Calculated properties

GGA-PBEsol gives hexagonal PtCoFe in P6_3/mmc, no. 194 (under an applied pressure of 6 GPa) a density of states within about 0.2 eV of the Fermi level of 0.531 states/eV per atom, a spin polarisation near the Fermi level of -48.62 %, a largest spin moment on one atom of 2.745 μB and an orbital moment of the most magnetic element of 0.056 μB.
SevenNet-0 (machine-learned potential) predicts that tetragonal Lu5CSe4 in I4/m, no. 87 has a volume of 21.3 Å³/atom.